Calculated properties

## β-Si$_{3}$N$_{4}$(10$\bar{1}$0) (4.5 NH$_{2}$/nm², 4.5 NH/nm²), surface N atom (bonded to H and Si, and to Hf of the adsorbate; donating an H bond to N; level with the adsorbate-free surface's top heavy atom) beside the adsorbed product of the step N-H* + Hf(NMe2)4 → N-Hf(NMe2)3* + HNMe2, areal coverage of 0.76 per square nanometer
r²SCAN+rVV10 results
remark: the product may have lower forms
bond length d(N-H): 1.01 Å
bond length d(N-Si): 1.70 Å
nitrogen–hafnium bond distance to the adsorbate: 2.13 Å
H-to-acceptor separation in the H bond donated to nitrogen: 2.28 Å